At the MACE-MPA-0 (machine-learned potential) level, BiSbTe3 (Immm) (remark: doubtful: it relaxed to a cell whose proportions differ from the given one's by over 8%) shows a bulk modulus B0 of 37 GPa. According to PET-MAD-S 1.6 (machine-learned potential), GaAl3PSb3 (Cm, No. 8) has a bulk modulus B0 of 56 GPa. At the DFT (PBE) level, Al2PSb (Cm) shows a bulk modulus B0 of 63 GPa. At the PET-OMAD-S+D3(BJ) (machine-learned potential) level, MgZnSe2 (R3m, No. 160) shows a bulk modulus B0 of 57 GPa. At the MACE-MPA-0 (machine-learned potential) level, LiCuBi2O6 (R32, No. 155) shows a bulk modulus B0 of 80 GPa. According to MACE-MPA-0+D3(BJ) (machine-learned potential), Y2Bi3SbO8Br2 (I4mm, No. 107) has a bulk modulus B0 of 85 GPa. At the DFT (PBE) level, SrSnPb2 (P4/mmm, No. 123) shows a bulk modulus B0 of 37 GPa. At the PET-MAD-S 1.6+D3(BJ) (machine-learned potential) level, WMoSe2Te2 (Imm2, No. 44) shows a bulk modulus B0 of 38 GPa. According to MACE-MPA-0 (machine-learned potential), Co2AgCu2 (C2/m, No. 12) has a bulk modulus B0 of 128 GPa. According to MACE-MPA-0 (machine-learned potential), Mo3FeCo2B3 (Amm2, No. 38) has a bulk modulus B0 of 312 GPa. According to DFT (PBEsol), Ga2Al3AsSb4 (R3m) has a bulk modulus B0 of 56 GPa. At the PET-OMAD-S (machine-learned potential) level, WC-type TaC (P-6m2) shows a bulk modulus B0 of 270 GPa. Experiment gives TaC (Fm-3m) a bulk modulus of 330 GPa (298 K, isothermal).